Simulation summary

We ran DFT (r2SCAN) on Sr2InGaS5 [#36] and found that its electron density of states mass is 0.67 m_e, its effective density of conduction states at 300 K is 1.4e+19 per cm³, its distance to the next conduction band is 0.23 eV, its hole mass is 2.1 m_e, its hole density of states mass is 2.7 m_e and its effective density of valence states at 300 K is 1.1e+20 per cm³.
We ran r2SCAN+U on La18Ni12O41 [#8] and found that its electron density of states mass is 3.1 m_e, its effective density of conduction states at 300 K is 1.3e+20 per cm³, its distance to the next conduction band of its spin is 0.00 eV, its hole mass is 3.0 m_e, its hole density of states mass is 5.5 m_e and its effective density of valence states at 300 K is 3.2e+20 per cm³.
When Prussian blue analogue CdPd(CN)6 is calculated with DFT (r2SCAN), the electron density of states mass is 5.3 m_e, the effective density of conduction states at 300 K is 3.1e+20 per cm³, the distance to the next conduction band is 0.11 eV, the hole mass is 1.3 m_e, the hole density of states mass is 9.5 m_e and the effective density of valence states at 300 K is 7.3e+20 per cm³.
When Sr4Nb2O9 [#176] is calculated with DFT (r2SCAN), the electron density of states mass is 2.7 m_e, the effective density of conduction states at 300 K is 1.1e+20 per cm³, the distance to the next conduction band is 0.00 eV, the hole mass is 5.3 m_e, the hole density of states mass is 11 m_e and the effective density of valence states at 300 K is 9e+20 per cm³.